| compound | theory | shortest distance to an Rh atom at the transition state of the lowest-barrier hop [Å] | adatom height at the transition state of the easiest hop, relative to the clean surface's outermost atom [Å] | q_Bader at the saddle point of the easiest hop [e] | absolute Hirshfeld spin moment of the adatom at the saddle point of the easiest hop [μ_B] |
|---|---|---|---|---|---|
| one adsorbed Cu atom on a (111)-oriented Rh substrate compressed by 1.5% along both in-plane directions | PBEsol | 2.40 | 1.96 | 0.19 | 0.00 |